Calculations on a Cr_Si center in 3C-SiC (3C polytype, charge 0, spin 1, about Td symmetry, nucleus: Cr with 4 C at 1.95 Å, part of the defect and with the most spin) with r2SCAN on HSE06 geometries (remark: transition-metal guests' couplings missed their lab check; the orbital term is left out, and may be large; in a test radical the isotropic part was over 25% off the all-electron value) yield a Fermi contact hyperfine coupling of ⁵³Cr of 7.75 MHz and a b(⁵³Cr) (hyperfine convention A∥ = a_iso + 2b) of 0.00 MHz.